{"formula": "cadmium iodide (CdI2)", "case": "Br incorporated on the I sublattice in a sheet, 1 out of 24", "xc": "DFT-LDA", "electron affinity [eV]": 3.97}
{"formula": "LaYAsSb", "sg": "R3m", "case": "(11-20) surface, 10.8 Å film", "xc": "r2SCAN meta-GGA", "surface energy [J/m2]": 1.17}
{"formula": "magnesium rhodium germanide (MgRh4Ge6)", "sg": "I-42m", "case": "neutral Ge monovacancy (site 2 of 2), 33 atoms per supercell", "xc": "r2SCAN meta-GGA", "density of states within about 0.4 eV of the Fermi level [states/eV per atom]": 0.269}
{"formula": "ordered GeSe0.5Te0.5", "sg": "Pmc21", "case": "2D sheet, 3-layer-thick film", "xc": "GW (G0W0 from r2SCAN)", "remark": "doubtful: the cells may differ in a second way, such as a distortion that only some of them made, so their differences needn't come from the stated change", "calculated band gap [eV]": 0.56}
{"formula": "(100) Ba2SbSnP surface", "sg": "P21/m", "case": "7.4 Å slab", "xc": "DFT (PBEsol)", "surface energy [J/m2]": 0.28}
{"formula": "Sr3V2O8", "sg": "C2", "xc": "BLYP", "remark": "doubtful: it includes the strain energy of another functional's geometry", "formation energy [eV/atom]": -3.14}
{"formula": "La4N2Se3", "sg": "C2/c", "xc": "DD-RSH-CAM", "calculated widest gap near the Fermi level [eV]": 2.592, "calculated gap between filled and empty levels [eV]": 2.592}
{"formula": "Ti2TaMn3 intermetallic", "sg": "P4/mmm", "xc": "PET-OMat-S (machine-learned potential)", "remark": "without LO-TO splitting", "highest zone-center phonon [cm-1]": 272}
{"formula": "zirconium titanium tin sulfide (ZrTiSn2S8)", "sg": "P2/m", "case": "Te incorporated on the S sublattice (next to 2 Sn and 1 Zr), 1 out of 16", "xc": "optB88-vdW", "remark": "doubtful: it includes the strain energy of another functional's geometry", "substitution energy [eV]": 0.99}
{"formula": "Tl2HgBr4", "sg": "C2/m", "case": "(001) surface, 7.4 Å film", "xc": "HSE06 hybrid DFT", "mean distance to the nearest neighbour [Å]": 2.818, "distance between the film's outermost nuclei [Å]": 4.647, "shortest distance between two atoms [Å]": 2.482}
{"formula": "(11-20) Sr2SbBr surface", "sg": "R-3m", "case": "4.7 Å slab", "xc": "DFT (PBEsol)", "ionization potential [eV]": 3.86}
{"formula": "titanium selenide (Ti2Se)", "sg": "C2/m", "case": "(100) face, 13.7 Å slab", "xc": "r2SCAN meta-GGA", "surface energy [J/m2]": 1.01}
{"formula": "Sr3Sc2O5Te", "sg": "P4/mmm", "xc": "WC", "remark": "doubtful: it includes the strain energy of another functional's geometry", "formation energy [eV/atom]": -3.03}
{"formula": "Sb2S3", "sg": "P-1", "case": "sheet, 2 layers", "xc": "SCAN", "calculated smallest direct gap [eV]": 2.480, "experimental value": "bulk Sb2S3 (Pnma): smallest direct gap 1.72 eV (single crystal, direct, optical absorption)"}
{"formula": "TiMo intermetallic", "sg": "Pmmn", "case": "neutral Ti-on-Mo antisite (8-fold site), 32 atoms per supercell", "xc": "HSE06 hybrid DFT", "density of states within about 0.4 eV of the Fermi level [states/eV per atom]": 0.727}
{"formula": "CrOF3", "sg": "P41", "case": "neutral F vacancy (site 2 of 3), 40-atom cell", "xc": "DFT (PBEsol)", "calculated gap between filled and empty levels [eV]": 0.211}
{"formula": "zirconium cobalt silicide (Zr2CoSi2)", "sg": "C2/m", "case": "(001) face, 8.2 Å slab", "xc": "HSE06 hybrid DFT", "remark": "doubtful: it includes the strain energy of another functional's geometry", "surface energy [J/m2]": 2.07}
{"formula": "In8P3Sb5", "sg": "R3m", "xc": "HSE06 hybrid DFT", "calculated gap between filled and empty levels [eV]": 0.000}
{"formula": "Ta5W4Pd intermetallic", "sg": "P4/mmm", "xc": "HSE06 hybrid DFT", "remark": "doubtful: it includes the strain energy of another functional's geometry", "formation energy [eV/atom]": -0.13}
{"formula": "SrLaGa2 intermetallic", "sg": "P21/m", "case": "(010) face, 4.3 Å slab", "xc": "r2SCAN+SOC", "remark": "doubtful", "density of states within about 0.2 eV of the Fermi level [states/eV per atom]": 0.654}
{"formula": "ordered Cd0.5Zn0.5O", "sg": "P3m1", "xc": "WC", "remark": "doubtful: it includes the strain energy of another functional's geometry", "formation energy [eV/atom]": -1.18}
{"formula": "Co3Al3Si", "sg": "R-3m", "case": "neutral Si interstitial, 28-atom cell", "xc": "AM05", "remark": "doubtful", "net spin moment of the cell [μB]": 0.001}
{"formula": "RhPt2Zn intermetallic", "case": "slab cut parallel to the (100) plane, approximately 8 Å in thickness, {110}-oriented in the parent tetragonal frame, iridium in place of the outermost platinum", "xc": "HSE06 hybrid DFT", "calculated band gap [eV]": 0.00}
{"formula": "PdAg3 intermetallic", "sg": "P63/mmc", "case": "neutral Ag-on-Pd antisite, Pd-rich limit, 24-atom supercell", "xc": "DFT (PBEsol)", "formation energy [eV]": 0.17}
{"formula": "Ti3Pd3Ge2Si", "sg": "P-62m", "xc": "SevenNet-l3i5 (machine-learned potential)", "shear modulus (Hill average) [GPa]": 51.11, "Young's modulus (Hill average) [GPa]": 137.4, "elastic constant C11 [GPa]": 204.0, "elastic constant C12 [GPa]": 100.3, "elastic constant C13 [GPa]": 127.6, "elastic constant C33 [GPa]": 205.3}
{"formula": "calcium rhodium nitride (CaRhN)", "sg": "P4/mmm", "case": "F incorporated on the N sublattice, 1 out of 8", "xc": "PBEsol+DMFT", "largest lasting moment of a d shell in the paramagnet [μB]": 0.253, "largest instantaneous moment of a d shell [μB]": 1.257}
{"formula": "vanadium molybdenum silicide (VMoSi)", "sg": "P-62m", "xc": "r2SCAN+SOC", "calculated band gap [eV]": 0.00}
{"formula": "orthorhombic LaInO3", "sg": "Pnma", "case": "Ga substituting for In, 1 in 8", "xc": "HSE06 hybrid DFT", "calculated widest gap near the Fermi level [eV]": 4.414, "calculated gap between filled and empty levels [eV]": 4.414}
{"formula": "TaPdZn2 intermetallic", "sg": "P4/mmm", "case": "neutral Pd monovacancy, 32 atoms per supercell", "xc": "r2SCAN meta-GGA", "mean outward shift of the defect site's first shell of neighbours [Å]": -0.068, "largest shift of a host atom [Å]": 0.108}
{"formula": "TiRu2Ni3Al4 intermetallic", "case": "slab cut parallel to the (110) plane, around 8 angstroms thick, outermost aluminum swapped out for silicon", "xc": "HSE12s", "calculated band gap [eV]": 0.00}
{"formula": "NiWP2", "sg": "P63/mmc", "case": "(10-10) surface, 8.6 Å film", "xc": "DFT-LDA", "work function [eV]": 5.11}
{"formula": "scandium rhodium germanide (Sc4Rh7Ge6)", "sg": "Im-3m", "case": "Mg incorporated on the Sc sublattice, 1 out of 8", "xc": "r2SCAN meta-GGA", "lattice constant a [Å]": 8.115, "mean distance from the doped site to its 12 nearest neighbours [Å]": 2.880, "change in volume per atom [%]": -0.267}